Calculated properties

We ran MACE-MPA-0 (machine-learned potential) on a neutral tungsten-on-niobium antisite defect in tetragonal Cr1 Nb1 P2 W2 (space group P4mm, #99) (24-atom cell, from the pure elements) and found that its formation energy is 0.79 eV. When a neutral zirconium vacancy in orthorhombic Cr2 N3 Zr1 (space group Fmmm, #69) (24-atom cell, from the pure elements) is calculated with PBEsol, the formation energy is 4.64 eV. When a neutral Rb interstitial in RbLi2CaSe4 (space group Cm) (32-atom cell, from the pure elements) is calculated with PET-OMAD-S (machine-learned potential), the formation energy is 0.19 eV. We ran r2SCAN on a neutral Hg vacancy in CdHgSSe (space group R3m) (28-atom cell, from the pure elements) (remark: doubtful: it includes the strain energy of another functional's geometry) and found that its formation energy is 2.65 eV. When a neutral Li interstitial in InGaZnO4 (space group R3m) (28-atom cell, from the pure elements) is calculated with SevenNet-l3i5 (machine-learned potential), the formation energy is -0.24 eV. We ran PBE on a neutral molybdenum vacancy in hexagonal Mo1 S2 Te2 W1 (space group P$\bar{6}$m2, #187) (24-atom cell, from the pure elements) (remark: doubtful: it includes the strain energy of another functional's geometry) and found that its formation energy is 2.55 eV. We ran PBEsol on a neutral interstitial carbon atom in tetragonal N4 Nb1 Ti3 (space group P4/mmm, #123) (32-atom cell, from the pure elements) (remark: doubtful: it includes the strain energy of another functional's geometry) and found that its formation energy is 5.01 eV. We ran PET-MAD-S 1.6 (machine-learned potential) on a neutral C vacancy in TiMoC (space group P3m1) (27-atom cell, from the pure elements) and found that its formation energy is 2.36 eV. We ran r2SCAN on a neutral phosphorus-on-aluminum antisite defect (next to 1 As and 3 P) in monoclinic Al1 As2 Ga2 P1 (space group Pm, #6) (24-atom cell, from the pure elements) (remark: doubtful: it includes the strain energy of another functional's geometry) and found that its formation energy is 3.28 eV. We ran LDA on the neutral zinc self-interstitial in monoclinic Al3 In1 O8 Zn2 (space group Cm, #8) (28-atom cell, from the pure elements) (remark: doubtful: it includes the strain energy of another functional's geometry) and found that its formation energy is 3.67 eV. We ran PET-OMAD-S (machine-learned potential) on a neutral Zr vacancy (site 4 of 4) in HfZr7N8 (space group C2/m) (32-atom cell, from the pure elements) and found that its formation energy is 3.31 eV. When a neutral oxygen vacancy in rutile tin(IV) oxide (space group P4$_{2}$/mnm, #136) (24-atom cell, Sn-rich) is calculated with PBE (remark: doubtful: it includes the strain energy of another functional's geometry), the formation energy is 1.46 eV. We ran r2SCAN on a neutral nickel vacancy in B20 nickel monosilicide (32-atom cell, Ni-rich) and found that its formation energy is 1.04 eV. When a neutral selenium-on-sulfur antisite defect in trigonal Mo1 S1 Se3 Ta1 (space group P3m1, #156) (24-atom cell, from the pure elements) is calculated with PBEsol (remark: doubtful: it includes the strain energy of another functional's geometry), the formation energy is 0.44 eV. When a neutral Zr vacancy in monoclinic ZrO2 (space group P21/c) (24-atom cell, O-rich) is calculated with PBE, the formation energy is 5.84 eV. When a neutral nitrogen-on-carbon antisite defect in rhombohedral C1 Hf1 N1 Ti1 (space group R3m, #160) (28-atom cell, from the pure elements) is calculated with PBEsol, the formation energy is -2.04 eV.